| Formula | Case | Theory | Remark | Result |
|---|---|---|---|---|
| SiO$_2$(0001) (α-quartz, 9.7 geminal SiOH/nm²) | ordered monolayer of the aminosilane C10H12F5NSi (O-H* + R-SiMe2(NMe2) → O-SiMe2R* + HNMe2, R = pentafluorophenyl) | rev-vdW-DF2 | not checked against measurements; a small difference, which magnifies errors; at one density or more, includes a rearrangement of the surface | grafting energy per additional molecule between grafting densities of 2.44 and 3.25 nm⁻² (negative = favourable) 1.1 eV |
| adsorbate-free TiN(100) | ordered monolayer of the carboxylic acid C12H25NO2 (R-COOH → RCOO* + ½ H2, R = 11-aminoundecyl) | r2SCAN+rVV10 on rev-vdW-DF2 geometries | not checked against measurements; a small difference, which magnifies errors | grafting energy per additional molecule between grafting densities of 3.20 and 3.74 nm⁻² (negative = favourable) -3.9 eV; grafting energy per additional molecule between grafting densities of 3.74 and 4.48 nm⁻² (negative = favourable) -3.4 eV |
| bare anatase TiO2(101) | ordered monolayer of the carboxylic acid C7H5F9O2 (R-COOH → RCOO* + H*, R = 1H,1H,2H,2H-perfluorohexyl, H* on a surface anion) | BEEF-vdW on rev-vdW-DF2 geometries | not checked against measurements; a small difference, which magnifies errors | grafting energy per additional molecule between grafting densities of 2.07 and 2.58 nm⁻² (negative = favourable) -1.7 eV; grafting energy per additional molecule between grafting densities of 2.58 and 3.45 nm⁻² (negative = favourable) -1.1 eV |
| Ge(111), with one H on each top Ge atom | ordered monolayer of the alkene C14H28 (Ge-H* + R-CH=CH2 → Ge-CH2CH2R*, R = dodecyl) | r2SCAN+rVV10 on rev-vdW-DF2 geometries | not checked against measurements; a small difference, which magnifies errors | grafting energy per additional molecule between grafting densities of 3.61 and 4.81 nm⁻² (negative = favourable) -2.6 eV |
| adsorbate-free AlN(10$\bar{1}$0) | ordered monolayer of the thiol C11H22S (R-SH → RS* + H*, R = undec-10-enyl, H* on a surface anion) | rev-vdW-DF2 | not checked against measurements; a small difference, which magnifies errors | grafting energy per additional molecule between grafting densities of 2.59 and 3.24 nm⁻² (negative = favourable) -3.9 eV; grafting energy per additional molecule between grafting densities of 3.24 and 4.32 nm⁻² (negative = favourable) -3.6 eV |
| adsorbate-free GaN(10$\bar{1}$0) | ordered monolayer of the alcohol C18H38O (R-OH → RO* + H*, R = octadecyl, H* on a surface anion) | r2SCAN+rVV10 on rev-vdW-DF2 geometries | not checked against measurements; a small difference, which magnifies errors | grafting energy per additional molecule between grafting densities of 2.43 and 3.04 nm⁻² (negative = favourable) -4.2 eV; grafting energy per additional molecule between grafting densities of 3.04 and 4.06 nm⁻² (negative = favourable) -4.3 eV |
| bare W(110) | ordered monolayer of the phosphonic acid C11H23O3P (R-PO(OH)2 → RPO3H* + ½ H2, R = undec-10-enyl) | optB88-vdW on rev-vdW-DF2 geometries | not checked against measurements; a small difference, which magnifies errors | grafting energy per additional molecule between grafting densities of 3.54 and 4.04 nm⁻² (negative = favourable) -4.1 eV; grafting energy per additional molecule between grafting densities of 4.04 and 4.72 nm⁻² (negative = favourable) -5.2 eV |
| Al(111) (clean surface) | ordered monolayer of the phosphonic acid C4H11O3P (R-PO(OH)2 → RPO3* + H2, R = butyl) | rev-vdW-DF2 | not checked against measurements; a thicker slab binds a little more weakly; a small difference, which magnifies errors | grafting energy per additional molecule between grafting densities of 3.63 and 4.15 nm⁻² (negative = favourable) -3.5 eV |
| Ru(0001) (clean surface) | ordered monolayer of the amine C10H6F17N (R-NH2 → RNH2*, R = 1H,1H,2H,2H-perfluorodecyl) | optB88-vdW on rev-vdW-DF2 geometries | not checked against measurements; a small difference, which magnifies errors | grafting energy per additional molecule between grafting densities of 2.27 and 2.65 nm⁻² (negative = favourable) -2.7 eV; grafting energy per additional molecule between grafting densities of 2.65 and 3.17 nm⁻² (negative = favourable) -1.6 eV |
| adsorbate-free hexagonal-phase La$_2$O$_3$(0001) | ordered monolayer of the sulfonic acid C12H26O3S (R-SO3H → RSO3* + H*, R = dodecyl, H* on a surface anion) | rev-vdW-DF2 | not checked against measurements; a small difference, which magnifies errors; at one density or more, includes a rearrangement of the surface | grafting energy per additional molecule between grafting densities of 2.99 and 3.74 nm⁻² (negative = favourable) -4.7 eV; grafting energy per additional molecule between grafting densities of 3.74 and 4.99 nm⁻² (negative = favourable) 0.6 eV |
| bare rutile SnO$_2$(110) | ordered monolayer of the phosphonic acid C2H7O3P (R-PO(OH)2 → RPO3H* + H*, R = ethyl, H* on a surface anion) | r2SCAN+rVV10 on rev-vdW-DF2 geometries | not checked against measurements; sensitive to the slab's thickness; a small difference, which magnifies errors; at one density or more, a proton has passed between the heads, so the equation gives their average form; at one density or more, protons moved, so the layer isn't quite the equation's product | grafting energy per additional molecule between grafting densities of 2.33 and 3.11 nm⁻² (negative = favourable) -2.0 eV |
| Co(0001) (clean surface) | ordered monolayer of the phosphonic acid C10H6F17O3P (R-PO(OH)2 → RPO3* + H2, R = 1H,1H,2H,2H-perfluorodecyl) | r2SCAN+rVV10 on rev-vdW-DF2 geometries | not checked against measurements; a small difference, which magnifies errors | grafting energy per additional molecule between grafting densities of 2.72 and 3.17 nm⁻² (negative = favourable) -4.5 eV; grafting energy per additional molecule between grafting densities of 3.17 and 3.81 nm⁻² (negative = favourable) -2.6 eV |
| Ni(111) (clean surface) | ordered monolayer of the carboxylic acid C13H26O2 (R-COOH → RCOO* + ½ H2, R = dodecyl) | BEEF-vdW on rev-vdW-DF2 geometries | not checked against measurements; a small difference, which magnifies errors | grafting energy per additional molecule between grafting densities of 3.85 and 4.81 nm⁻² (negative = favourable) -1.3 eV; grafting energy per additional molecule between grafting densities of 4.81 and 5.50 nm⁻² (negative = favourable) 0.0 eV |
| adsorbate-free RuAl(110) | ordered monolayer of the thiol C7H8S (R-SH → RS* + ½ H2, R = benzyl) | rev-vdW-DF2 | not checked against measurements; r2SCAN+rVV10's magnetism here may be an artefact; a small difference, which magnifies errors; at one density or more, a ring has leant over, and binds through its carbons | grafting energy per additional molecule between grafting densities of 3.19 and 3.99 nm⁻² (negative = favourable) -1.5 eV |
| Cu(110) (clean surface) | ordered monolayer of the phosphonic acid C6H7O3P (R-PO(OH)2 → RPO3H* + ½ H2, R = phenyl) | rev-vdW-DF2 | not checked against measurements; a thicker slab binds a little more weakly; a small difference, which magnifies errors; at one density or more, a proton has passed between the heads, so the equation gives their average form | grafting energy per additional molecule between grafting densities of 3.72 and 4.46 nm⁻² (negative = favourable) -1.4 eV |
| bare ($\bar{1}$11) surface of the monoclinic polymorph of ZrO$_2$ | ordered monolayer of the thiol C11H22S (R-SH → RS* + H*, R = undec-10-enyl, H* on a surface anion) | r2SCAN+rVV10 on rev-vdW-DF2 geometries | not checked against measurements; a small difference, which magnifies errors; at one density or more, protons moved, so the layer isn't quite the equation's product | grafting energy per additional molecule between grafting densities of 2.25 and 4.51 nm⁻² (negative = favourable) -1.6 eV |
| bare (010) facet of the β polymorph of Ga$_2$O$_3$ | ordered monolayer of the sulfonic acid C8H18O3S (R-SO3H → RSO3* + H*, R = octyl, H* on a surface anion) | r2SCAN+rVV10 on rev-vdW-DF2 geometries | not checked against measurements; the uncoated surface has a lower, rebuilt form; a small difference, which magnifies errors | grafting energy per additional molecule between grafting densities of 1.46 and 2.91 nm⁻² (negative = favourable) -3.0 eV; grafting energy per additional molecule between grafting densities of 2.91 and 4.37 nm⁻² (negative = favourable) -3.2 eV |
| bare rutile GeO$_2$(110) | ordered monolayer of the alcohol C12H26O (R-OH → RO* + H*, R = dodecyl, H* on a surface anion) | BEEF-vdW on rev-vdW-DF2 geometries | not checked against measurements; sensitive to the slab's thickness; a small difference, which magnifies errors; at one density or more, protons moved, so the layer isn't quite the equation's product | grafting energy per additional molecule between grafting densities of 2.80 and 3.74 nm⁻² (negative = favourable) -1.9 eV; grafting energy per additional molecule between grafting densities of 3.74 and 4.20 nm⁻² (negative = favourable) 1.1 eV |
| Al$_2$O$_3$(0001) (α phase, clean surface) | ordered monolayer of the carboxylic acid C12H25NO2 (R-COOH → RCOO* + H*, R = 11-aminoundecyl, H* on a surface anion) | BEEF-vdW on rev-vdW-DF2 geometries | not checked against measurements; a small difference, which magnifies errors | grafting energy per additional molecule between grafting densities of 2.56 and 3.41 nm⁻² (negative = favourable) -3.2 eV; grafting energy per additional molecule between grafting densities of 3.41 and 5.11 nm⁻² (negative = favourable) -1.7 eV |
| bare Re(0001) | ordered monolayer of the thiol C6H6S (R-SH → RS* + ½ H2, R = phenyl) | rev-vdW-DF2 | not checked against measurements; a small difference, which magnifies errors | grafting energy per additional molecule between grafting densities of 4.36 and 5.08 nm⁻² (negative = favourable) -2.1 eV |
| adsorbate-free ZrN(100) | ordered monolayer of the carboxylic acid C13H26O2 (R-COOH → RCOO* + ½ H2, R = dodecyl) | BEEF-vdW on rev-vdW-DF2 geometries | not checked against measurements; a small difference, which magnifies errors | grafting energy per additional molecule between grafting densities of 3.18 and 3.82 nm⁻² (negative = favourable) -3.6 eV; grafting energy per additional molecule between grafting densities of 3.82 and 4.77 nm⁻² (negative = favourable) -3.2 eV |
| Pt(111) (clean surface) | ordered monolayer of the alkyne C10H18 (R-C≡CH → RCC* + ½ H2, R = octyl) | r2SCAN+rVV10 on rev-vdW-DF2 geometries | not checked against measurements; a small difference, which magnifies errors | grafting energy per additional molecule between grafting densities of 3.75 and 4.28 nm⁻² (negative = favourable) -1.3 eV; grafting energy per additional molecule between grafting densities of 4.28 and 5.00 nm⁻² (negative = favourable) -2.6 eV |
| Ag(111) (clean surface) | ordered monolayer of the thiol C12H23F3S (R-SH → RS* + ½ H2, R = 12,12,12-trifluorododecyl) | rev-vdW-DF2 | not checked against measurements; without the metal adatoms that real thiolates bind; a small difference, which magnifies errors | grafting energy per additional molecule between grafting densities of 3.47 and 3.97 nm⁻² (negative = favourable) -1.3 eV; grafting energy per additional molecule between grafting densities of 3.97 and 4.63 nm⁻² (negative = favourable) -1.8 eV |
| H-passivated diamond(111) surface, with every outermost C atom capped by one H | ordered monolayer of the alkene C8H8 (C-H* + R-CH=CH2 → C-CH2CH2R*, R = phenyl) | r2SCAN+rVV10 on rev-vdW-DF2 geometries | not checked against measurements; a small difference, which magnifies errors | grafting energy per additional molecule between grafting densities of 3.65 and 4.56 nm⁻² (negative = favourable) -1.4 eV; grafting energy per additional molecule between grafting densities of 4.56 and 5.21 nm⁻² (negative = favourable) 2.5 eV |